{"formula": "CsK3AuCl3", "sg": "Pm-3m", "case": "-3% biaxial strain in the (111) plane", "xc": "HISS+SOC", "calculated E_g [eV]": 4.38}
{"formula": "MgSc₂N", "sg": "R3̄m", "xc": "HSE06", "calculated E_g [eV]": 0.00}
{"formula": "B₃NP₂", "sg": "Imm2", "case": "-3% uniaxial strain along [010]", "xc": "PBEsol0", "calculated E_g [eV]": 2.27}
{"formula": "orthorhombic bismuth metasilicate", "sg": "Cmc2₁", "xc": "HSE06", "calculated E_g [eV]": 4.03}
{"formula": "YZr2B6", "sg": "P6/mmm", "xc": "HSE06", "calculated E_g [eV]": 0.00}
{"formula": "CuSiAsSe", "sg": "R3m", "xc": "HSE06", "remark": "doubtful", "calculated E_g [eV]": 0.24}
{"formula": "ordered In₀.₇₅Al₀.₂₅P₀.₂₅Sb₀.₇₅", "sg": "P3m1", "xc": "revTPSS", "calculated E_g [eV]": 0.00}
{"formula": "L21 YPd₂In", "xc": "HISS", "calculated E_g [eV]": 0.00}
{"formula": "Pt₅Ga", "sg": "P6̄2m", "xc": "HSE06", "calculated E_g [eV]": 0.00}
{"formula": "MgZr", "sg": "P3̄m1", "xc": "HSE06", "calculated E_g [eV]": 0.00}
{"formula": "ordered Zr₂Ge₀.₅Si₀.₅", "sg": "I422", "xc": "MS-B86bl", "calculated E_g [eV]": 0.00}
{"formula": "InGa3P4", "sg": "P3m1", "case": "-1.2% biaxial strain in the (10-10) plane", "xc": "HSE06", "calculated E_g [eV]": 1.57}
{"formula": "RbNa2H3", "sg": "Immm", "xc": "RS-DDH+SOC", "calculated E_g [eV]": 5.44}
{"formula": "InGaO₃", "sg": "Cmc2₁", "case": "+1.5% uniaxial strain along [100], other dimensions held", "xc": "RS-DDH", "calculated E_g [eV]": 3.96, "experimental value": "unstrained InGaO3 (β-Ga2O3 type, C2/m): band gap = 3.3 eV (approximate)"}
{"formula": "CsLi₂N", "sg": "P1", "xc": "LDA", "calculated E_g [eV]": 0.46}
{"formula": "Fe2CrCSn", "sg": "P4/mmm", "case": "+3% uniaxial strain along [001], other dimensions held", "xc": "PBEsol", "calculated E_g [eV]": 0.00}
{"formula": "V2CrMo2", "sg": "I4mm", "xc": "PBEsol", "calculated E_g [eV]": 0.00}
{"formula": "LaCuAl2Ga", "sg": "I4mm", "case": "+3% biaxial strain in the (001) plane, other dimensions held", "xc": "HSE06", "calculated E_g [eV]": 0.00}
{"formula": "ordered Ba₀.₅Ca₀.₅AuAg", "sg": "P3̄m1", "case": "at 8 GPa", "xc": "HSE06", "calculated E_g [eV]": 0.00}
{"formula": "ZrCu₂Ga", "sg": "Fm3̄m", "case": "-2.25% uniaxial strain along [111], other dimensions held", "xc": "r²SCAN", "calculated E_g [eV]": 0.00}
{"formula": "Nb₂ZnCl₆", "sg": "C2/m", "xc": "HSE06+D3(BJ)", "calculated E_g [eV]": 0.00}
{"formula": "Mg2Zn4Se4STe", "sg": "P1", "xc": "HSE06", "calculated E_g [eV]": 2.71}
{"formula": "monoclinic indium orthotantalate", "case": "-1% biaxial strain in the (001) plane", "xc": "PBEsol", "calculated E_g [eV]": 3.71}
{"formula": "V₃MoS₅Se₃", "sg": "P3m1", "case": "on the lattice of W3MoS5Se3", "xc": "r²SCAN", "calculated E_g [eV]": 0.00}